Ni3PtSi4 (Pm, monoclinic) ((001)-plane biaxial strain: +1.5%) was studied in r2SCAN, where its cell parameter a equals 5.314 Å, its unit cell dimension b equals 3.452 Å, its lattice parameter c equals 5.641 Å, its density equals 7.759 g/cm³, its mean NN distance equals 2.308 Å and its minimum first-shell distance around Pt equals 2.378 Å.
Within LDA, ordered In0.5Ga0.5As0.5Sb0.5 (R3m, rhombohedral) ((0001)-plane biaxial strain: -1%) is found to have a cell parameter a of 4.226 Å, a lattice parameter c of 21.30 Å, a density of 5.767 g/cm³, a mean NN distance of 2.574 Å, a minimum first-shell distance around In of 2.603 Å and a longest center-to-vertex distance in the In coordination polyhedron of 2.709 Å.
Ga3CoBa2O8 (P21, monoclinic) was studied in PBE+U, where its cell parameter a equals 5.471 Å, its unit cell dimension b equals 9.325 Å, its lattice parameter c equals 8.944 Å and its β angle of the conventional unit cell equals 92.60 °.
Ni3Pd3FeMn (Pmm2, orthorhombic) (+1.6% [001] uniaxial strain) was studied in PBEsol, where its cell parameter a equals 3.674 Å, its unit cell dimension b equals 3.704 Å, its lattice parameter c equals 7.395 Å, its density equals 10.00 g/cm³, its mean NN distance equals 2.571 Å and its minimum first-shell distance around Pd equals 2.557 Å.